Computed values

We ran r2SCAN+rVV10 with HSE06 band edges on PbO (100) (Pbcm) with an Au (111) (Fm-3m) overlayer (remark: this method failed a lab check: a barrier's change between two metals on one substrate) and found that its electron barrier is 1.23 eV and its hole barrier is 1.67 eV.

When TiN (110)/ML WSSe (Se side down) is calculated with r2SCAN+rVV10 with HSE06 band edges (remark: this method failed a lab check: a barrier's change between two contacts, against spectra), the electron barrier is 0.483 eV and the hole barrier is 1.45 eV.

When PbSb2O6 (11-20) (P-31m) with a Ta5N6 (0001) (P6_3/mcm) overlayer, coincidence cell 3 is calculated with r2SCAN+rVV10 with HSE06 band edges (remark: this method failed a lab check: a barrier's change between two metals on one substrate), the electron barrier is 1.69 eV and the hole barrier is 1.52 eV.

We ran r2SCAN+rVV10 with HSE06 band edges on GaF3 (01-12) (R-3c) with a Ta2GaC (0001) (P6_3/mmc) overlayer (remark: this method failed a lab check: a barrier's change between two metals on one substrate) and found that its electron barrier is 1.16 eV and its hole barrier is 6.60 eV.

When ZnS (110) (F-43m) with a TaN (10-11) (P-6m2) overlayer is calculated with r2SCAN+rVV10 with HSE06 band edges (remark: this method failed a lab check: a barrier's change between two metals on one substrate), the electron barrier is 0.784 eV and the hole barrier is 2.62 eV.

We ran r2SCAN+rVV10 with HSE06 band edges on Re(0001) on SnO2(110) (rutile structure) and found that its electron barrier is -0.143 eV.

When ScSi on CdSe(0001) is calculated with r2SCAN with HSE06 band edges (remark: this method failed a lab check: a barrier's change between two contacts on one III–V crystal; this method failed a lab check: a barrier's change between two nitrides or other such compounds on Si or Ge), the electron barrier is -0.922 eV and the hole barrier is 2.34 eV.

When TlBr (110) (Pm-3m) with an Al (110) (Fm-3m) overlayer, coincidence cell 3 is calculated with r2SCAN+rVV10 with HSE06 band edges (remark: this method failed a lab check: a barrier's change between two metals on one substrate), the electron barrier is -0.0654 eV and the hole barrier is 1.92 eV.

We ran r2SCAN+rVV10 with HSE06 band edges on LaOCl (001) (P4/nmm) with a Mo (110) (Im-3m) overlayer (remark: this method failed a lab check: a barrier's change between two metals on one substrate) and found that its electron barrier is 1.47 eV and its hole barrier is 4.14 eV.

We ran r2SCAN+rVV10 with HSE06 band edges on Fm-3m Co(110) on Pbam Pb3O4(100) (remark: this method failed a lab check: a barrier's change between two metals on one substrate) and found that its electron barrier is -0.0366 eV and its hole barrier is 1.78 eV.

When Pt(001) on Sr-ended SrZrO3(010) (orthorhombic perovskite structure) is calculated with r2SCAN+rVV10 with HSE06 band edges, the electron barrier is 2.40 eV.

When P63/mcm Ta5N6(0001) on P42/mnm GeO2(101) is calculated with r2SCAN+rVV10 with HSE06 band edges (remark: this method failed a lab check: a barrier's change between two metals on one substrate), the electron barrier is 1.08 eV and the hole barrier is 2.67 eV.